Computed values

As3BiGaIn3 (Cm)
functional: LDA
average volume per atom: 28.0 Å³ per atom

C6H3Cl2NO2 (P2_1/m)
functional: HSE06+D3(BJ)
calculated energy gap: 3.38 eV

cubic spinel Ga2O4Zn, under biaxial strain of +0.5% in the (001) plane
functional: PBEsol
calculated lowest direct band-gap energy E_dir: 2.633 eV

In3P2Sb (I4/mmm)
functional: MACE-MPA-0 (machine-learned potential)
B0: 62 GPa

Co7Ni (Fm-3m)
functional: PBEsol+SOC
calculated energy gap: 0.00 eV

Mg2Sc2O5 (P63/mmc), -3% uniaxial strain along [1-100]
functional: r2SCANh
calculated energy gap: 4.22 eV

Ge3C4 (C2/m)
functional: rMS-RPBEl
remark: doubtful: it includes the strain energy of another functional's geometry
ΔEf: 0.56 eV/atom

CsCuNpS3 (Cmcm), ε_[010] = +3%, uniaxial
functional: HSE06
remark: doubtful
calculated energy gap: 1.87 eV